Calculated properties

amorphous Ta2O5, reaction Ta-O + HCl → Ta-Cl + H-O of one molecule with one Ta-O bond, at one 1.87 Å bond picked as typical, with the attacked Ta bonded to 6 O, and the leaving O to 2 Ta at an angle of 135° to the bond, in the product by r2SCAN+rVV10 (remark: a learned potential made the glass; other bonds change too; the molecule splits at another bond first; the attacked bond doesn't fully break) -> QTAIM charge of the attacked Ta center 2.95 e, partial charge (Bader) on the leaving O -1.29 e, Bader charge on the Cl atom of the molecule -0.63 e, Bader effective charge of the H atom that undergoes transfer 0.67 e